According to DFT-PBEsol, the (11-20) facet of Ti6WO12 (titanium tungsten oxide) (space group R-3) (9.0 Å slab) has a maximum local spin moment of 0.512 Bohr magnetons. At the HSE12s level, the (001) facet of NaCuF3 (sodium copper fluoride) (space group Pnma) (8.1 Å slab) shows a maximum local spin moment of 0.876 Bohr magnetons.